Simulation summary

LDA run on antipolar o-phase of ZrO2 with space group P 2_1/b 2_1/c 2_1/a (Pbca), clamped to the polar phase's (001) plane at +1% biaxial strain, in its own lowest orientation (remark: not checked against measurements) finished: calculated band gap = 3.83 eV
PBEsol run on O-deficient, Ni-doped monoclinic ZrO2 (P21/c), 9.38% of cation sites holding Ni and 4.69% of O sites empty for charge neutrality, stress-free, one quasi-random Zr29Ni3O61 cell (remark: not checked against measurements) finished: calculated band gap (counting any defect levels) = 0.51 eV
PBEsol run on monoclinic HfO2 (P21/c) alloyed with Ca and Mo at 6.25% and 6.25% of the metal sites, respectively, stress-free, one quasi-random Hf28Ca2Mo2O64 cell (remark: not checked against measurements) finished: calculated band gap (counting any defect levels) = 1.76 eV
HSE06 on r2SCAN+rVV10 geometries run on monolayer PtSe2 on monolayer HfSe2 in antiparallel AbC AcB stacking, sites lettered from the bottom, anions in capitals, strained to a common lattice (remark: not checked against measurements) finished: calculated band gap = 1.14 eV
HSE06 on r2SCAN+rVV10 geometries run on polar orthorhombic (Pca21) Hf0.5Zr0.5O2, (001) film at +3% biaxial strain, one quasi-random Hf16Zr16O64 cell (remark: not checked against measurements) finished: calculated band gap = 5.71 eV
PBEsol run on layered hexagonal (held flat) AlN with Zn on 16.7% of the cation sites and V on 8.33% of the cation sites, stress-free, one quasi-random Al36Zn8V4N48 cell (remark: the same calculation in HSE06 missed its lab check; a structure has almost no gap, so the k-mesh may be too coarse) finished: calculated band gap (counting any defect levels) = 0.00 eV
HSE06 on r2SCAN+rVV10 geometries run on polar orthorhombic (Pca21) ZrO2 with Si on 6.25% of the cation sites, clamped to the polar phase's (001) plane at -3% biaxial strain, in its own lowest orientation, one quasi-random Zr30Si2O64 cell (remark: not checked against measurements) finished: calculated band gap (counting any defect levels) = 5.34 eV
LDA run on planar-constrained hexagonal h-Al0.75Sc0.25N with 16.7% of the cations replaced by Ga, clamped to the wurtzite phase's (0001) plane at -2% biaxial strain, one quasi-random Al28Sc12Ga8N48 cell (remark: the same calculation in HSE06 missed its lab check) finished: calculated band gap (counting any defect levels) = 1.86 eV
HSE06 on r2SCAN+rVV10 geometries run on polar Pca2₁ HfO2 containing Sr on 3.12% of cation sites together with compensating O-site vacancies on 1.56% of O sites, (001) film at +2% biaxial strain, one quasi-random Hf31SrO63 cell (remark: not checked against measurements) finished: calculated band gap (counting any defect levels) = 5.14 eV
HSE06 on r2SCAN+rVV10 geometries run on wurtzite GaN doped with 8.33% Gd on the cation sites, (0001) film at +3% biaxial strain, one quasi-random Ga44Gd4N48 cell (remark: this method missed its lab check; 4f levels left out) finished: calculated band gap (counting any defect levels) = 2.73 eV
r2SCAN+rVV10//rev-vdW-DF2 run on WO2F2 (Cmcm, No. 63) (remark: has imaginary modes; on a k-mesh that can miss the band edges) finished: calculated band gap = 3.18 eV
HSE06 on r2SCAN+rVV10 geometries run on polar orthorhombic (Pca21) Hf0.5Zr0.5O2 with Ge on 6.25% of the cation sites, clamped to the polar phase's (001) plane at -2% biaxial strain, in its own lowest orientation, one quasi-random Hf15Zr15Ge2O64 cell (remark: not checked against measurements) finished: calculated band gap (counting any defect levels) = 5.48 eV
PBEsol run on Ge-doped wurtzite Al0.67Sc0.33N with Ge on 12.5% of cation sites and charge-compensating vacancies on 4.17% of cation sites, stress-free, one quasi-random Al24Sc16Ge6N48 cell (remark: the same calculation in HSE06 missed its lab check) finished: calculated band gap (counting any defect levels) = 2.20 eV
HSE06 run on 6.25 cat.% Gd + 6.25 cat.% Ga co-doped tetragonal ZrO2 (P42/nmc) with compensating O vacancies on 3.12% of O sites, stress-free, one quasi-random Zr28Gd2Ga2O62 cell (remark: not checked against measurements; 4f levels left out) finished: calculated band gap (counting any defect levels) = 5.57 eV
HSE06 run on O-deficient, Al-doped monoclinic HfO2 (P21/c), 18.8% of cation sites holding Al and 4.69% of O sites empty for charge neutrality, stress-free, one quasi-random Hf26Al6O61 cell (remark: not checked against measurements) finished: calculated band gap (counting any defect levels) = 5.66 eV
HSE06 run on wurtzite GaN with Hf on 6.25% of the cation sites and compensating vacancies on 2.08% of the cation sites, stress-free, one quasi-random Ga44Hf3N48 cell (remark: this method missed its lab check) finished: calculated band gap (counting any defect levels) = 2.20 eV
HSE06 on r2SCAN+rVV10 geometries run on perovskite SrTiO3/CaZrO3 (111) superlattice, 2 and 2 cation planes in turn, stress-free, space group R3 (remark: not checked against measurements) finished: calculated band gap = 4.66 eV
HSE06 on r2SCAN+rVV10 geometries run on polar Pca2₁ ZrO2 containing Ca on 3.12% of cation sites together with compensating O-site vacancies on 1.56% of O sites, (001) film at -1% biaxial strain, one quasi-random Zr31CaO63 cell, uniform polarization reversal through the tetragonal structure finished: calculated band gap (at the transition state) = 5.37 eV
r²SCAN run on wurtzite GaN doped with 16.7% Lu on the cation sites, (0001) film at -1% biaxial strain, one quasi-random Ga40Lu8N48 cell (remark: the same calculation in HSE06 missed its lab check) finished: calculated band gap (counting any defect levels) = 2.55 eV
HSE06 run on monoclinic P21/c HfO2 with 9.38% anion-site N doping and 4.69% of O sites vacant for charge compensation, stress-free, Hf32O55N6 cell (remark: not checked against measurements) finished: calculated band gap (counting any defect levels) = 4.68 eV
r²SCAN run on planar-constrained hexagonal h-Al0.67Sc0.33N with 8.33% of the cations replaced by Ga, clamped to the wurtzite phase's (0001) plane at +1% biaxial strain, one quasi-random Al28Sc16Ga4N48 cell (remark: the same calculation in HSE06 missed its lab check) finished: calculated band gap (counting any defect levels) = 1.89 eV
r²SCAN run on Sc-doped rocksalt GaN with 12.5% of the cation sites substituted, stress-free, one quasi-random Ga42Sc6N48 cell (remark: the same calculation in HSE06 missed its lab check) finished: calculated band gap (counting any defect levels) = 1.64 eV
HSE06 on r2SCAN+rVV10 geometries run on charge-compensated Nb-doped polar orthorhombic ZrO2 (Pca2_1) with Nb on 12.5% and vacancies on 3.12% of the cation sites, stress-free, one quasi-random Zr27Nb4O64 cell, uniform polarization reversal with the polar and spacer layers swapping roles finished: calculated band gap (at the transition state) = 4.67 eV
LDA run on wurtzite GaN with Ca on 4.17% of the cation sites and Si on 4.17% of the cation sites, stress-free, one quasi-random Ga44Ca2Si2N48 cell (remark: the same calculation in HSE06 missed its lab check) finished: calculated band gap (counting any defect levels) = 2.05 eV